{"compound": "RuH2Cl2···SiH3Cl product complex formed by gas-phase ligand exchange between RuHCl3 and SiH4", "system": "multiplicity = 1", "method": "ωB97X-D3(BJ)", "Ru-Si distance (additional bond between the two reactants) [Å]": 2.18, "Ru-Si Mayer bond order (additional bond between the two reactants)": 1.02, "Ru-H distance (additional bond between the two reactants) [Å]": 1.74, "Ru-H Mayer bond order (additional bond between the two reactants)": 0.40, "H-H distance (additional bond between the two reactants) [Å]": 1.03, "H-H Mayer bond order (additional bond between the two reactants)": 0.36}
{"compound": "reaction RuF5(g) + SiHCl3(g) → Ru(SiCl3)F4(g) + HF(g)", "method": "ωB97X-D3(BJ)", "remark": "a species has a lower, rearranged form", "Ru-Si distance (new bond in the first product) [Å]": 2.44, "Ru-Si Mayer bond order (new bond in the first product)": 0.81, "Hirshfeld charge on the Ru in the first product [e]": 0.74}